TaIr5Ga4 (P4/mmm)
functional: r²SCAN
worst-axis ρ0λ: 21.3 ×10⁻¹⁶ Ω m²